First-principles data

Formula, Space group, System, Method, γ_avg [J m⁻²], Mean direction-averaged surface stress (tensile positive) [N/m]
Tb4Bi3, I-43d, "(100) surface, ending in Bi over 2 Tb and, on the other side, ending in 2 Tb over 2 Bi", r2SCAN+rVV10, 1.02, 0.6